Computed values

NiPrSbO6 (space group No. 149), element: Ni by r²SCAN, harmonic → r2SCAN rms vibrational amplitude of Ni per Cartesian direction at 298 K 0.059 Å
NiIr3 intermetallic (space group No. 221), element: Ni by r²SCAN, harmonic → r2SCAN rms vibrational amplitude of Ni per Cartesian direction at 298 K 0.062 Å